With WC, we obtain for N at the O position (next to 1 Ti) in monoclinic K2Ti2O5 (potassium dititanate) in C2/m, no. 12 (1 out of 20) a theoretical largest gap near EF of 1.948 eV and a theoretical gap between the highest occupied and lowest unoccupied levels of 0.422 eV.
Calculations on the (110) cubic Cs2NaTiBr6 surface in Fm-3m, no. 225 (7.7-Å-thick slab) with HSE06 (remark: doubtful) yield an E_vac − E_VBM of 6.07 eV.
Calculations on the (010) orthorhombic In2TeMoO8 surface in Cmmm, no. 65 (10.4-Å-thick slab) with GAM (remark: doubtful) yield a vacuum work function of 5.37 eV.
Calculations on monoclinic La4Pd2Sn5 in C2/m, no. 12 with HSE06 (remark: doubtful: it includes the strain energy of another functional's geometry) yield a formation energy per atom of -1.00 eV per atom.
Calculations on the (110) tetragonal LaSc2Al3 surface in P4/mmm, no. 123 (7.3-Å-thick slab) with r2SCAN yield a theoretical band gap of 0.00 eV.
Calculations on the (110) tetragonal Ni3Cu surface in P4/mmm, no. 123 (7.0-Å-thick slab) with HSE06 yield a theoretical band gap of 0.00 eV.
With r2SCAN, we obtain for the (10-10) hexagonal Ta2Mn3Si surface in P6_3/mmc, no. 194 (12.5-Å-thick slab) a DOS within ~0.2 eV of EF of 0.710 states/eV per atom, a spin polarization near the Fermi level of 7.88 % and a largest on-site spin moment of 3.862 Bohr magnetons.
With r²SCAN+SOC, we obtain for the (100) monoclinic Ti4Ta4W3 surface in C2/m, no. 12 (14.4-Å-thick slab) (remark: doubtful: it includes the strain energy of another functional's geometry) a surface energy per unit area of 2.21 J/m².
With rVV10, we obtain for orthorhombic MoSi2 (molybdenum disilicide) in Pnma, no. 62 a DOS within ~0.4 eV of EF of 0.113 states/eV per atom.
With r²SCAN+SOC, we obtain for Sc at the Hf position (6-fold site) in monoclinic Hf3Co4Ge2Si2 in C2/m, no. 12 (1 out of 9) (remark: doubtful: it includes the strain energy of another functional's geometry) a substitution energy E_sub of -0.29 eV.
Calculations on the (110) tetragonal Ag3Cu2 surface in I4/mmm, no. 139 (7.9-Å-thick slab) with HSE12s yield a theoretical band gap of 0.00 eV.
With SevenNet-l3i5 (machine-learned potential), we obtain for rhombohedral YZrTiNi9 in R3m, no. 160 a formation energy per atom of -0.42 eV per atom.